{"compound": "tetragonal intermetallic Ta3In", "space_group": "P4/mmm", "system": "+2.4% (100) biaxial strain", "method": "PBEsol", "lowest zone-center optical phonon frequency (negative if imaginary) [cm⁻¹]": 100.7}
{"compound": "tetragonal intermetallic YPt2Cu", "space_group": "I4/mmm", "method": "BEEF-vdW", "lowest zone-center optical phonon frequency (negative if imaginary) [cm⁻¹]": 95.42}
{"compound": "MgAg2SnS4", "space_group": "I-42m", "method": "PET-OMAD-S (machine-learned potential)", "lowest zone-center optical phonon frequency (negative if imaginary) [cm⁻¹]": 46.94, "average lattice thermal conductivity at room temperature [W/(m·K)]": 1.527, "κph(300 K) perpendicular to the c axis [W/(m·K)]": 1.628, "c-axis κ_lat at room temperature [W/(m·K)]": 1.325, "average lattice thermal conductivity of the isotopically pure crystal at room temperature [W/(m·K)]": 1.535}
{"compound": "tetragonal intermetallic RuAl5", "space_group": "P4/mmm", "method": "PBEsol", "lowest zone-center optical phonon frequency (negative if imaginary) [cm⁻¹]": 100.2}
{"compound": "orthorhombic GeH3Cl", "space_group": "Cmc2_1", "system": "P = 3 GPa", "method": "rev-vdW-DF2", "lowest zone-center optical phonon frequency (negative if imaginary) [cm⁻¹]": 61.07}
{"compound": "tetragonal Rb2SeBr4", "space_group": "I4/mmm", "system": "+1% (110) biaxial strain", "method": "SG4", "lowest zone-center optical phonon frequency (negative if imaginary) [cm⁻¹]": 28.08, "average high-frequency dielectric constant": 3.217, "n∞ (orientational average)": 1.794}
{"compound": "cubic intermetallic MnRh", "space_group": "Pm-3m", "system": "+0.8% (110) biaxial strain", "method": "HSEsol", "lowest zone-center optical phonon frequency (negative if imaginary) [cm⁻¹]": 227.2}
{"compound": "monoclinic AgInTe2O8", "space_group": "C2/m", "method": "SevenNet-0 (machine-learned potential)", "lowest zone-center optical phonon frequency (negative if imaginary) [cm⁻¹]": 42.45}
{"compound": "tetragonal barium strontium indium oxide (Ba2SrInO)", "space_group": "P4/mmm", "method": "MACE-MPA-0 (machine-learned potential)", "lowest zone-center optical phonon frequency (negative if imaginary) [cm⁻¹]": 46.72}
{"compound": "hexagonal tungsten aluminum carbide (W2AlC)", "space_group": "P6_3/mmc", "method": "HSE06", "lowest zone-center optical phonon frequency (negative if imaginary) [cm⁻¹]": 56.63}
{"compound": "YFe2SiP", "space_group": "I4mm", "method": "HSE06", "lowest zone-center optical phonon frequency (negative if imaginary) [cm⁻¹]": 182.1}
{"compound": "tetragonal titanium sulfide (TiS2)", "space_group": "I4/m", "method": "PBEsol", "lowest zone-center optical phonon frequency (negative if imaginary) [cm⁻¹]": 79.04}
{"compound": "LiAuC2", "space_group": "P-6m2", "method": "LDA", "lowest zone-center optical phonon frequency (negative if imaginary) [cm⁻¹]": 123.6}
{"compound": "tetragonal manganese aluminum germanide (Mn2AlGe)", "space_group": "I4mm", "method": "PBEsol", "lowest zone-center optical phonon frequency (negative if imaginary) [cm⁻¹]": 114.0}
{"compound": "tetragonal indium gallium aluminum antimonide (InGaAl2Sb4)", "space_group": "P-4m2", "system": "P = 3 GPa", "method": "r2SCAN", "lowest zone-center optical phonon frequency (negative if imaginary) [cm⁻¹]": 41.48, "average lattice thermal conductivity at room temperature [W/(m·K)]": 17.64, "κph(300 K) perpendicular to the c axis [W/(m·K)]": 19.32, "c-axis κ_lat at room temperature [W/(m·K)]": 14.27, "average lattice thermal conductivity of the isotopically pure crystal at room temperature [W/(m·K)]": 17.83}
{"compound": "orthorhombic tantalum hafnium carbide (Ta3HfC4)", "space_group": "Pmmm", "method": "HSE06", "lowest zone-center optical phonon frequency (negative if imaginary) [cm⁻¹]": 90.62}